Calculated properties

trigonal Zn2InPSe2 (space group P3m1); Slack's formula on r2SCAN+rVV10's elastic constants; lattice thermal conductivity estimated with the Slack equation at room temperature: 4.3 W m-1 K-1
Al2Ge2O7 (space group P2/m); Slack's formula on r2SCAN's elastic constants; lattice thermal conductivity estimated with the Slack equation at room temperature: 9.2 W m-1 K-1